{"formula": "indium gallium aluminum nitride (In2Ga3Al3N8)", "sg": "P3m1, #156", "xc": "HSE06", "calculated electronic band gap [eV]": 2.2}
{"formula": "Ru2Co3Ni intermetallic", "sg": "Pm, #6", "case": "at 3 GPa", "xc": "PET-OMat-S (machine-learned potential)", "volume per atom [Å³/atom]": 12}